* InGaZnO4 (P2/m), interstitial Ga, Ga and Zn ordered in rows, charge +2, spin 1/2, about Cs symmetry, nucleus: O with 2 Ga at 1.93 to 2.03 Å and 2 In at 2.27 Å, 3.07 Å from the atom with the most spin: HSE (remark: this charge is never the stable one) a_iso(¹⁷O) -81.5 MHz, ¹⁷O dipolar hyperfine coupling T (A∥ = a_iso + 2T) -10.5 MHz, ¹⁷O CQ -1.95 MHz, EFG asymmetry (Vxx − Vyy)/Vzz 0.86, net spin within the atom's Voronoi cell 0.073 electrons, l = 0 projected spin population in the atom's PAW sphere 0.009 electrons
* Hf single atom on pristine 1T-phase SnS2 monolayer, free-standing, where it lands: r²SCAN+rVV10 (remark: this method missed its lab check) distance from the sheet's mid-plane 2.44 angstrom
* interstitial hydrogen in amorphous indium zinc oxide (In:Zn = 1:3): DD-PBE0 (remark: a learned potential made the glass; not checked against measurements; some of its traps are shallow in r2SCAN, and may ionise in a larger cell) inter-site SD of the energy change on going from the hydride to a hydroxyl beside two trapped electrons at net charge -1 0.45 eV
* aqueous-phase oxidation of SiH(GeH3)(OH)-GeH3 (a model cluster for SiGe) with H2O2 at the Si-Ge bond, 3 further explicit waters, etchant at 1 mol/L, multistep oxidation: B3LYP-D4/C-PCM (remark: this method missed its lab check; ωB97M-V's barriers for Ge and SiGe are far above those from measured etch rates) G(top) − G(bottom) at 25 °C for the two points that set the ωB97M-V barrier 81.9 kJ mol⁻¹
* amorphous Si3N4 with 4.3 NH2 and 4.3 NH per nm², reaction C2F3O2* + H* → CHF3 + CO2* at a full inhibitor layer of CF3COOH (bound by CF3COOH + NH2* → C2O2F3* + NH3; 3.4 per nm²), 1.16 nm² cell: r²SCAN+rVV10 (remark: one patch of a glass that a learned potential made; the slab has a lower form) H–C separation at the saddle point for the bond that forms 1.96 angstrom, interatomic C–C distance at the TS for a bond that breaks 2.39 angstrom, N–H separation at the saddle point for the bond that breaks 1.05 angstrom, lower bound on the magnitude of the imaginary vibrational frequency at the transition state 467 cm⁻¹, ΔE_ZPE‡ -0.14 eV
* amorphous In-Ga-Zn-O (In:Ga:Zn = 1:2:1), In atom (bonded to 6 O at 2.11 to 2.27 Å), defect-free, quenched sample 1: r²SCAN (remark: such values missed their lab check, which had only other elements; a learned potential made the glass; the sign means little, as η is near 1) C_Q(¹¹⁵In) 159 MHz, electric-field-gradient (EFG) asymmetry η 0.99
* Sn-doped In2O3 (Ia-3, 4.8×10²⁰ cm⁻³, 1.56% of In sites substituted), periodic array of neutral dopants, site beside 6 O, at the undoped r2SCAN lattice, site symmetry -3, no spin-orbit coupling: r²SCAN (remark: the same calculation in HSE06 missed its lab check; another form is close in energy, and other methods may prefer it) BM shift (undoped host, RBA, same electron density n) 0.854 eV, optical mass for the same number of electrons added to the frozen bands of the undoped host 0.329 m0, unscreened free-carrier plasma energy from rigid filling of the undoped host's conduction bands to the same electron concentration 1.41 eV
* a-HfO2 (6.7 OH/nm²), reaction C3H9OSi* + H2 → C3H10OSi + H* at a full inhibitor layer of (dimethylamino)trimethylsilane (bound by SiMe3(NMe2) + H* → SiC3H9* + C2H7N; 2.5 per nm²), 1.19 nm² cell, gas at 10 Pa: transition-state theory on r²SCAN+rVV10 (remark: this method missed its lab check on layers' densities and losses; one patch of a glass that a learned potential made) activation energy of the reaction from the adsorbed state, from the local Arrhenius slope at 250 °C 1.63 eV, log10 of the first-order pre-exponential factor for reaction of the adsorbed species in s⁻¹ at 250 °C 10.3, log10 k_fwd (k_fwd in s⁻¹, adsorbed reactant) at 250 °C -5.4, log10 of the back-reaction rate constant in s⁻¹ at 250 °C 12.4, log10 of the reaction probability per surface collision at 250 °C -18.4